We ran SevenNet-0 (machine-learned potential) on Ag$_2$Pt$_4$MoTi (space group P$\bar{4}$m2) and found that its compression modulus is 215 GPa.
In the lab, InP (NaCl, Fm-3m) shows a bulk modulus of 130 GPa (high-pressure phase, extrapolated to zero pressure, ADXD). We ran vdW-DF3-opt2 on rock-salt indium phosphide (at 1 GPa) and found that its compression modulus is 81 GPa.
When SnLa$_4$SbTe$_2$ (space group P2/m) is calculated with r²SCAN, the compression modulus is 53 GPa.
When Al$_2$Ni (space group Fm$\bar{3}$m) (on the lattice of NiSi2) is calculated with LDA, the compression modulus is 207 GPa.
When ZnFeMnW (space group F$\bar{4}$3m) (on the lattice of WMnFeAl) is calculated with GGA-PBEsol, the compression modulus is 258 GPa.
We ran EAM (force field) on CoNi5Al2 (space group I4/mmm) and found that its compression modulus is 116 GPa.
When GaPt$_2$PdSc$_4$ (space group R$\bar{3}$m) is calculated with r²SCAN, the compression modulus is 126 GPa.
We ran GGA-PBEsol on Sr$_5$Se$_4$Te (space group I4/m) and found that its compression modulus is 43 GPa.
When Fe$_3$CrSe$_4$ (space group P$\bar{4}$3m) is calculated with MACE-MPA-0 (machine-learned potential), the compression modulus is 34 GPa.
When MgMoO$_4$ (magnesium molybdate) (space group C2/c) is calculated with rVV10, the compression modulus is 59 GPa.
We ran PET-MAD-S 1.6 (machine-learned potential) on PtLaBa (space group P4/nmm) and found that its compression modulus is 38 GPa.
When La6Zn4CdSi (space group Cmmm) is calculated with PET-MAD-S 1.6 (machine-learned potential), the compression modulus is 49 GPa.
We ran SevenNet-0 (machine-learned potential) on Sc$_2$MgSiSe$_6$ (space group R$\bar{3}$) and found that its compression modulus is 48 GPa.
When Ga$_4$FeSc$_2$Ge$_2$ (space group I4/mmm) is calculated with MACE-MPA-0 (machine-learned potential), the compression modulus is 88 GPa.
When L12 Cu$_3$Ag is calculated with r²SCAN, the compression modulus is 141 GPa.
When Au$_5$Ta (space group P$\bar{6}$2m) is calculated with EAM (force field), the compression modulus is 150 GPa.
We ran PET-OMat-S (machine-learned potential) on IrRu3Ge4 (space group R3) and found that its compression modulus is 160 GPa.
We ran MACE-MPA-0 (machine-learned potential) on Ga$_2$Cr$_5$C$_3$ (space group R$\bar{3}$m) and found that its compression modulus is 183 GPa.
We ran HSE on Nb$_3$HfN$_2$ (space group P4mm) and found that its compression modulus is 230 GPa.
We ran MACE-MPA-0 (machine-learned potential) on VSn3S4Te4 (space group C2) and found that its compression modulus is 24 GPa.
When Fe2Pt2Ni5 (space group C2/m) is calculated with MACE-MPA-0 (machine-learned potential), the compression modulus is 199 GPa.
We ran BEEF-vdW on KHCl$_2$ (space group R$\bar{3}$m) (on the lattice of KHBr2) and found that its compression modulus is 4 GPa.
When YBaSe$_2$H (space group P4/mmm) is calculated with PET-MAD-S 1.6+D3(BJ) (machine-learned potential), the compression modulus is 51 GPa.
When WHfN (space group P4/nmm) is calculated with r²SCAN, the compression modulus is 284 GPa.